First-principles data

Task: estimate the PBE+D3(BJ) result for zinc germanium nitride (ZnGeN$_{2}$) (space group R3m).
Answer: K$_{0}$ 155 GPa

Task: estimate the PBE+D3(BJ) result for ordered Sn$_{0.5}$Si$_{0.5}$S$_{2}$ (space group P$\bar{4}$m2).
Answer: K$_{0}$ 30 GPa

Q: What does SevenNet-l3i5 (machine-learned potential) give for Cu$_{4}$ScGa$_{3}$O$_{8}$ (space group P$\bar{3}$m1)?
A: The K$_{0}$ is 151 GPa.

Task: estimate the EAM (force field) result for AuAg$_{7}$ (space group Pmm2).
Answer: K$_{0}$ 106 GPa

Task: estimate the DFT-PBEsol result for In2GaAlSb4 (space group R3m).
Answer: K$_{0}$ 47 GPa

Task: estimate the DFT (r2SCAN) result for Ag (space group Fm-3m).
Answer: K$_{0}$ 105 GPa
Experiment gives it a bulk modulus of 103.6 GPa (fcc, 298 K).

Q: What does PBE+SOC give for MgTe (space group F-43m)?
A: The K$_{0}$ is 35 GPa.

Task: estimate the MACE-MPA-0 (machine-learned potential) result for Sn4Ge3Pb3 (space group Imm2).
Answer: K$_{0}$ 33 GPa